We ran DFT (r2SCAN) on Hf2WAl3 in R-3m (-1.5% uniaxial strain along [0001]) and found that its average transverse strain is 0.401 %.

When rhombohedral Pb$_{2}$CdSnTe$_{4}$ in R3m (-1% uniaxial strain along [0001]) is calculated with DFT (r2SCAN), the average transverse strain is 0.335 %.

When tetragonal In$_{2}$Ga$_{2}$BAs$_{5}$ in I$\bar{4}$m2 (+3% uniaxial strain along [110]) is calculated with DFT (r2SCAN), the average transverse strain is -0.881 %.

We ran DFT (r2SCAN) on Sc6O in P-31m (-1.5% uniaxial strain along [0001]) and found that its average transverse strain is 0.307 %.